## SiO2 on Si(001), Si dangling bond (backed by three Si, a model of the Pb1 centre) near the interface, 0.6 Å into the Si from interface 2, total charge 0, reaction: Si-H + HF → Si-F + H2
HSE06 + transition-state theory with a kT/h prefactor results
remark: one path at one site in one model; not checked against measurements
base-10 logarithm of the zero-point-corrected forward rate in s⁻¹ at 125 °C: -6.0
base-10 logarithm of the zero-point-corrected forward rate in s⁻¹ at 400 °C: 1.9

## near-interface Si dangling bond with two C and one N back-bonds at nitrided SiO2 on 4H-SiC(11-20), 0.6 Å into the 4H-SiC from interface 2, total charge 0, reaction: Si• + H2O → Si-OH + H
r2SCAN+rVV10 + transition-state theory with a kT/h prefactor results
remark: one path at one site in one model; the bonds that change differ from those named; an end point may not be fully relaxed; the reactants have a lower arrangement; not checked against measurements
base-10 logarithm of the zero-point-corrected forward rate in s⁻¹ at 125 °C: 4.6
base-10 logarithm of the zero-point-corrected forward rate in s⁻¹ at 400 °C: 8.2

## SiO2 on biaxially strained Si0.75Ge0.25(001) (in-plane lattice constant of Si), Si dangling bond (backed by two Si and one Ge, a centre of the Pb family) near the interface, 0.9 Å into the Si0.75Ge0.25 from interface 1, total charge 0, reaction: Si-H + HCl → Si-Cl + H2
HISS + transition-state theory with a kT/h prefactor results
remark: one path at one site in one model; not checked against measurements
base-10 logarithm of the zero-point-corrected forward rate in s⁻¹ at 125 °C: 0.1
base-10 logarithm of the zero-point-corrected forward rate in s⁻¹ at 400 °C: 5.5
log10 kr (s⁻¹, ZPE-corrected, T = 125 °C): -10.4
log10 kr (s⁻¹, ZPE-corrected, T = 400 °C): -0.6